Simulation summary

formula & system & functional & remark & core-level Si 2p3/2 binding energy (from the vacuum level of the adsorbate-free surface, calibrated to one measured line) [eV] & core-level Si 2p3/2 binding-energy shift (relative to the substrate's own line) [eV] \\
\hline
Si(100)-(2×1):H with H–Si–Si–H dimers & surface Si atom (bonded to 3 Si, and to B of the adsorbate; level with the adsorbate-free surface's top heavy atom) beside the adsorbed product of the step Si-H* + BCl3 → Si-BCl2* + HCl, surface coverage 0.85 nm⁻² & PBEsol ΔSCF on r²SCAN+rVV10 geometries & its lab check passed, but had no case like this; the product may have lower forms & 104.03 & 0.04 \\